First-principles data

We ran transition-state theory on r²SCAN+rVV10 on the reaction O-H* + Ru(acac)3 → O-Ru(acac)2* + Hacac (Ru(acac)3 = tris(acetylacetonato)ruthenium) at a full inhibitor layer of bis(dimethylamino)dimethylsilane (bound by SiMe2(NMe2)2 + H* → SiC4H12N* + C2H7N; 0.7 per nm²) on methylated amorphous SiO2 with 2.8 Si-CH3/nm² and 1.4 OH/nm² (model of SiOCH) (1.45 nm² cell, gas at 10 Pa) (remark: not checked against measurements; one patch of a glass that a learned potential made; the slab may have a lower form; with estimated vibrations) and found that its log kb (base 10, backward reaction, s⁻¹) at 250 °C is 8.7 and its log10 of the reactive sticking probability at 250 °C is -23.9.
We ran r²SCAN on F on O's site next to a vacancy of O in MgO [Fm-3m] (charge +1, atom: F with 6 Mg at 2.16 to 2.25 Å, part of the defect) (remark: leaves out electrons in basins with no nucleus) and found that its F Bader charge q (ground state) is -0.95 e.
When the reaction Ru(tmm)(CO)3 → Ru(tmm)(CO)2* + CO* (Ru(tmm)(CO)3 = tricarbonyl(trimethylenemethane)ruthenium) at a full inhibitor layer of trimethylamine (bound by NMe3 → C3H8N* + ½ H2; 3.2 per nm²) on clean Ru(0001) (1.57 nm² cell) is calculated with optB88-vdW//r²SCAN+rVV10 (remark: not checked against measurements; other bonds change too; the inhibitors move aside, over an unknown barrier), the energy of the adsorbed products relative to the separated reactants is -1.51 eV.
We ran ωB97M-V/SMD//B3LYP-D4 on Si–H bond breaking by F⁻ attack on Si(GeH3)F2-H in water (cluster model for SiGe) (3 further explicit waters, etchant at 1 mol/L, an alternative to the lowest path found, associative path) (remark: this method missed its lab check; rough, as a constrained structure stands in for a saddle) and found that its Gibbs energy of activation at 25 °C taken as the largest increase from the reactants or any preceding minimum is 84.1 kJ mol⁻¹.